optB88-vdW//rev-vdW-DF2 predicts that the reaction Rh(MeCp)(chd)(g) + 33/2 O3(g) → Rh(s) + C6H6(g) + 6 CO2(g) + 33/2 O2(g) + 9/2 H2O(g) (chd: 1,3-cyclohexadiene) (remark: this method missed its lab check, putting depositions too far uphill) has an electronic energy of reaction of -57.44 eV, a free energy change of the reaction at 200 °C, 1 bar of each gas of -64.46 eV, a free energy change of the reaction at 300 °C, 1 bar of each gas of -65.98 eV and a free energy change of the reaction at 400 °C, 1 bar of each gas of -67.46 eV.
hybrid DFT (HSE06) predicts that the Mg_Hf–Nb_Hf center in monoclinic HfO₂ (charge -2, spin 1/2, about C1 symmetry, nucleus: Hf with 7 O at 2.05 to 2.25 Å, 3.39 Å from the atom with the most spin) has a ∫(ρ↑ − ρ↓) dV over the atom's Voronoi cell of 0.006 electrons and a d-orbital spin population in the atom's PAW sphere of 0.006 electrons.
PBEsol ΔSCF on r²SCAN+rVV10 geometries gives a surface Co atom (bonded to 9 Co, and to Br and Hf of the adsorbate; 0.1 Å above the adsorbate-free surface's top heavy atom; one of 2 alike) beside intact adsorbed HfBr4 on clean (0001) surface of cobalt (adsorbed at an areal density of 1.19/nm²) (remark: its lab check passed, but had no case like this; about the mean of a spin-split line) a XPS chemical shift of Co 2p3/2 from the substrate component of -0.17 eV.
rev-vdW-DF2 with HSE06 band edges gives Pt on Al's site in zinc-blende AlP [F-43m] (with the pure elements as reservoirs) (remark: not checked against measurements) a formation energy with the Fermi level at midgap of 2.56 eV and a thermodynamically stable charge state at E_F = E_VBM + E_g/2 of 0.00 e.
harmonic transition-state theory on RPBE//rev-vdW-DF2 predicts that H transfer from adsorbed SiHCH₃ to the Mo/Si-terminated tetragonal MoSi₂(110) surface to give SiCH₃* and H* (remark: no saddle was found on the path) has a log10 of the forward rate constant in s⁻¹ at 200 °C of 12.9, a log10 of the forward rate constant in s⁻¹ at 300 °C of 13.1, a log10 of the forward rate constant in s⁻¹ at 400 °C of 13.1 and a log10 of the backward rate constant in site⁻¹ s⁻¹ at 300 °C and unit coverages of 12.9.
PBEsol on r²SCAN geometries predicts that interstitially incorporated Ge in amorphous Ta₅₀Si₂₀N₃₀ (relaxation started from the biggest holes in the network, averaged over sites) (remark: not checked against measurements; a learned potential made the glass; the glass settled further at some sites) has a solution energy relative to bulk Ge of 0.64 eV.
hybrid DFT (HSE06) predicts that a Zn atom (bonded to 3 O at 1.88 to 1.92 Å; 5.3 Å from the defect's centre; 1.6 Å into the amorphous In3GaZn2O8 from the interface) at an In vacancy with added H (charge +1; spin moment 1 μB; 1.6 Å into the amorphous In3GaZn2O8 from the interface) in a stack of all-amorphous Al₂O₃-on-In₃GaZn₂O₈ stack (remark: one small model of the interface; the passivant doesn't stay bonded at the defect) has a ground-state IAO charge of Zn of 1.51 e.
ωB97M-V/C-PCM//B3LYP-D4 predicts that the aqueous cleavage of the Si-O bond of Si(OSi(OH)3)2F-OSi(OH)3 (a cluster model of SiO2) by OH⁻ (3 further explicit waters, etchant at 1 mol/L, associative path) (remark: this method missed its lab check) has a Gibbs free energy at 25 °C of adduct intermediate Int1 referenced to the infinitely separated reactants of -1.0 kJ/mol, a G_rel of intermediate 2 (adduct, 25 °C, reference: reactants at infinite separation) of -47.9 kJ/mol and a Gibbs free energy change from the isolated reactants to transition state 3 (silicon–oxygen bond scission) at 25 °C of -16.6 kJ/mol.
r²SCAN ΔSCF predicts that an In atom (neighbours O at 2.05, 2.08, 2.16, 2.26 and 2.35 Å; nearest metal In at 3.18 Å; 2.38 Å from the defect) at an O vacancy (charge +2; the missing O was bonded to 2 In and 1 Ga; nearest metals In at 2.3 Å, In at 2.4 Å, Ga at 3.3 Å, In at 3.4 Å and In at 3.6 Å) in amorphous In-Ga oxide (In:Ga = 1:1) (remark: not checked against measurements; a learned potential made the glass; without the cell's charged background, about 0.2 eV higher per unit of positive charge) has an In 3d chemical shift in binding energy, referenced to the average of all In sites in the defect-free film of 0.70 eV.
harmonic transition-state theory on rev-vdW-DF2 predicts that H transfer from adsorbed CH₃N(CH₃)CH₂C(CH₃)O to the Ni/Si-terminated NiSi(010) surface (unit cell with b < a < c) to give CH₃N(CH₃)CH₂C(CH₂)O* and H* (remark: this method missed its lab check on barriers) has a log10 of the forward rate constant in s⁻¹ at 200 °C of 0.7, a log10 of the forward rate constant in s⁻¹ at 300 °C of 2.8, a log10 of the forward rate constant in s⁻¹ at 400 °C of 4.3, a log10 of the backward rate constant in site⁻¹ s⁻¹ at 300 °C and unit coverages of 6.4 and a base-10 logarithm of the reactive sticking coefficient at 300 °C of 0.0.
rev-vdW-DF2 predicts that Se at the S site of monolayer GeS in its puckered, phosphorene-type phase (free-standing) (remark: depends on the cell's size; its spin or shape changed in this method; such values missed their lab check) has an ε(+1/0) − E_v of -1.16 eV, an E_c − ε(+1/0) of 2.82 eV and a defect level ε(+1/0) with respect to the vacuum level of -6.32 eV.
DFT (r2SCAN) gives a Ge dangling bond (backed by three Si) with added F near the interface of SiO2 on relaxed Si0.75Ge0.25(001) (0.6 Å into the Si0.75Ge0.25 from interface 2) (remark: one site in one model; the site was built around H, so may be tight; a lower structure may be missing; not checked against measurements) an E_b,F (positive if bound) w.r.t. interstitial F 7.1 Å into Si₀.₇₅Ge₀.₂₅ at E_F = E_V(Si₀.₇₅Ge₀.₂₅) of 1.56 eV, a binding energy of F (positive for bound) referenced to the F interstitial 7.1 Å deep in Si₀.₇₅Ge₀.₂₅, E_F at midgap of Si₀.₇₅Ge₀.₂₅ of 1.89 eV and an energy to release F into an interstitial site 7.1 Å into Si₀.₇₅Ge₀.₂₅, Fermi level at the Si₀.₇₅Ge₀.₂₅ conduction-band minimum of 1.50 eV.
B3LYP-D4/C-PCM predicts that the second transition state in the aqueous cleavage of the Hf-N bond of Hf(OH)3-NHHf(OH)3 (a cluster model of the oxidised surface of a nitride of Hf) by F⁻ (3 further explicit waters, etchant at 1 mol/L, a path on which the metal first binds the new group; at this point: Hf-N breaks) has an imaginary frequency (absolute value) of 67 cm^-1.
r²SCAN ΔSCF on r²SCAN+rVV10 geometries predicts that a surface Si atom (bonded to O and 2 C, and to Cl of the adsorbate; 1.1 Å below the adsorbate-free surface's top heavy atom) beside reacted BCl3 (split into CH3BCl2 (with CH3 from the slab, with no bond to the surface) and Cl (on Si)) on amorphous SiO2 with 2.1 OSiMe3 and 2.1 OH per nm² (coverage 0.69 per nm²) (remark: its lab check passed, but had no case like this; one small patch, and a learned potential made the glass; the surface is metastable, as it has a lower form; other products may be lower) has a binding energy E_b of the silicon 2p3/2 level with respect to the vacuum level of the surface without adsorbates (calibrated to one measured line) of 106.81 eV, a XPS chemical shift of Si 2p3/2 from the substrate component of -1.57 eV, an initial-state contribution to the Si 2p3/2 core-level shift relative to the substrate peak of -1.24 eV and a core-hole screening contribution to the Si 2p3/2 BE shift relative to the substrate signal of -0.33 eV.
DFT (r2SCAN) predicts that Hf₀.₇₅Zr₀.₂₅O₂ (polar orthorhombic Pca2₁) doped with Y on 12.5% of the cation sublattice and charge-balanced by vacancies on 3.12% of O sites (unstressed, one Hf₂₁Zr₇Y₄O₆₂ SQS, uniform polarization inversion, SA-type oxygen displacement across the cation planes, Pbcm structure on the path) (remark: the same calculation in r2SCAN+rVV10 missed its lab check; real films switch at far lower fields) has a forward intrinsic coercive field (maximum-slope estimate from the switching path) of 23.5 MV/cm and an E_c (intrinsic, max. path slope, backward) of 30.9 MV/cm.
RPBE//r²SCAN+rVV10 gives the removal of one surface atom as WF4(g) on F/W(100) with 10.0 F atoms nm⁻² adsorbed on the originally clean surface (lateral cell area of 0.80 nm²) (remark: not checked against measurements; an upper bound; r2SCAN+rVV10's magnetism here may be an artefact) a lowest removal energy found among the sites, with any ligands supplied by the surface of 6.13 eV.
r²SCAN+rVV10 predicts that the etch step *Ga + *NH2 + HBr(g) → *Ga-Br + NH3(g) (HBr turning NH2 into NH3; once the site has reacted with 1 HBr) on slab of GaN(101̄0) with one OH adsorbed at each top-layer Ga site and one H at each top-layer N site (periodic slab with a lateral area of 0.99 nm²) (remark: other bonds change too) has a highest occupied energy level of the slab relative to vacuum after the reaction step and removal of any gaseous product of -6.85 eV, an E_LUMO − E_vac of the slab (after the step, any gaseous product desorbed) of -5.22 eV and an outward dipole difference per cell, μ_final − μ_initial, between the surfaces after and before the step, with any gaseous product desorbed of -0.67 e Å.
HISS gives a Si dangling bond with three N back-bonds where B replaces the Si, near the Si₃N₄/Al₀.₂₅Ga₀.₇₅N interface on the polar faces (depth 1.0 Å in a-Si₃N₄ from interface 2 with the N face (0001̄) of Al₀.₂₅Ga₀.₇₅N) (remark: one site in one model; not checked against measurements) a passivation reaction energy (negative if exothermic) exchanging atoms with α-rhombohedral B and Si (Fermi level at mid-gap of Al0.25Ga0.75N) of 0.54 eV.
transition-state theory on r²SCAN+rVV10 gives the etch step (*Si)2(*SiH)Si• + CH2F2(g) → (*Si)2(*SiH)SiF + CH2F(g) (the dangling bond taking F from CH2F2) on (2×1)-reconstructed Si(100) surface with each dimer atom capped by a single H (periodic slab with a lateral area of 1.18 nm²) (remark: this method missed its lab check on barriers; semilocal DFT tends to lower or remove radicals' barriers) a common logarithm of the rate in s⁻¹ per empty site for crossing the barrier from the gas at 1 Torr and 25 °C of -10.3, a common logarithm of the rate in s⁻¹ per empty site for crossing the barrier from the gas at 1 Torr and 250 °C of -4.7, a common logarithm of the rate in s⁻¹ per empty site for crossing the barrier from the gas at 1 Torr and 600 °C of -1.4, a log base 10 of the per-second reaction rate constant of the adsorbed species at 25 °C of -2.9 and a log base 10 of the per-second reaction rate constant of the adsorbed species at 250 °C of 3.7.
binary-encounter-Bethe (BEB) theory on Hartree-Fock orbitals with an ωB97M-V threshold gives gaseous As2 (name: diarsenic) (remark: this method missed its lab check) a maximum total ionisation cross section by electron impact of 8.66 Å².
r²SCAN on HSE06 geometries gives Y_Zr in monoclinic ZrO₂ (charge 0, spin 1/2, about C1 symmetry, nucleus: Y with 7 O at 2.17 to 2.37 Å, part of the defect, 2.37 Å from the atom with the most spin) (remark: a lower, rearranged state exists) a ∫(ρ↑ − ρ↓) dV over the atom's Voronoi cell of -0.006 electrons.
rev-vdW-DF2 predicts that the reaction Al(CH3)F2* → Al(CH3)F* + F* on Al-terminated D023-ZrAl3(110) (remark: this method puts whole depositions too far uphill) has a reaction energy with each species adsorbed separately of 0.23 eV.
hybrid DFT (HSE06) predicts that Nb_Si in 4H-SiC [P6₃mc] (4H polytype, charge -1, spin 1, on the quasi-cubic site of Si, about C3v symmetry, nucleus: Si with 4 C at 1.83 to 1.90 Å, 3.13 Å from the atom with the most spin, mean of 6 alike) (remark: the isotropic part lacks core polarization) has a ²⁹Si Fermi contact term of -21.7 MHz and a silicon-29 dipolar hyperfine coupling constant (A∥ − A_iso)/2 of -1.11 MHz.
PBE0-D3(BJ) on r²SCAN+rVV10 geometries predicts that the reaction Al-O + CH3OH → Al-OCH3 + H-O of one molecule with one Al-O bond in amorphous LaAlO₃ network (lowest-lying among such bonds considered) (remark: barely checked against measurements; a learned potential made the glass; probably about 0.2 eV too low, to judge by coupled cluster on molecules; the search is unsure in glasses with a metal; the molecule may have easier ways to react; the attacked bond doesn't fully break) has a reaction barrier measured from the free molecule and the empty glass of 0.43 eV.